{"compound": "crystalline Zr3TiC4 gate electrode on a-HfSiO4, with 4.5 interfacial O atoms per nm²", "method": "r2SCAN", "remark": "a learned potential made the glass; this method failed its lab check", "metal gate effective work function [eV]": 3.864}
{"compound": "InAs0.5P0.5/InP on InP(110)", "method": "HSE06+SOC", "barrier height for electrons going from the first layer to the second layer [eV]": 0.181, "barrier height for holes going from the first layer to the second layer [eV]": 0.343, "calculated Eg(first layer) [eV]": 0.860, "calculated Eg(second layer) [eV]": 1.384}
{"compound": "interface between Ni(001) and Ga2O3(0001) (corundum type)", "method": "r2SCAN+rVV10", "interfacial distance [Å]": 1.73}
{"compound": "amorphous Al2Mg2O5 on Ga2AsP", "method": "r2SCAN", "remark": "a learned potential made the glass; this method failed its lab check", "volumetric mass density of the gate dielectric [g/cm^3]": 2.834, "ion-clamped dielectric constant of the insulator": 2.681}
{"compound": "Cr(110)/ML HfSe2 junction", "method": "r2SCAN+rVV10", "remark": "the sheet didn't stay whole", "unrelaxed work of separation W_sep [J/m^2]": 2.426, "interlayer distance [Å]": 2.169, "work function Φ of the contact [eV]": 5.029, "vacuum level shift on adding the 2D layer [eV]": -0.234}
{"compound": "F-43m InP(110) with a F-43m ZnSe(110) overlayer", "method": "r2SCAN+rVV10 with HSE06 band edges", "barrier height for holes going from the film to the substrate [eV]": -0.44}
{"compound": "β-(AlxGa1−x)2O3 (x = 0.25)/β-AlInxGa1−xO3 (x = 0.5) grown on β-Ga2O3(010)", "method": "a dielectric-dependent hybrid+SOC", "remark": "this method failed a lab check: barrier for holes", "barrier height for holes going from the first layer to the second layer [eV]": 0.135}
{"compound": "Im-3m Cr(110) on F-43m SiC(110)", "method": "r2SCAN+rVV10", "shortest interfacial contact distance [Å]": 2.15, "interface dipole Δ [eV]": -0.46}
{"compound": "largely disordered NiZr gate electrode on a-Al2O3", "method": "r2SCAN", "remark": "a learned potential made the glass; this method failed its lab check", "metal gate effective work function [eV]": 3.647}
{"compound": "Cu/In2AsP(110)", "method": "r2SCAN", "interface energy per unit area [J/m^2]": 0.97}
{"compound": "P-62m Yb3Si5(10-10) with a P63/mmc Nb2GaC(0001) overlayer", "method": "r2SCAN+rVV10", "work of separation W_sep [J/m^2]": 3.80, "shortest interfacial contact distance [Å]": 2.52}
{"compound": "Pmc21 InGaN2(010) [wurtzite (10-10)] with a R-3 MnTiO3(01-12) overlayer", "method": "r2SCAN+rVV10 with HSE06 band edges", "barrier height for holes going from the film to the substrate [eV]": -0.04, "barrier height for electrons going from the substrate to the film [eV]": 1.73}